Simulation summary

orthorhombic SnZnCu2S2Te2 (Fmm2, No. 42), P = 8 GPa
functional: DFT-PBEsol
remark: without LO-TO splitting
top zone-centre optical mode: 342 cm⁻¹

rhombohedral magnesium silver chloride MgAgCl3 (R-3, No. 148)
functional: PET-OMAD-S+D3(BJ) (machine-learned potential)
remark: without LO-TO splitting
top zone-centre optical mode: 306 cm⁻¹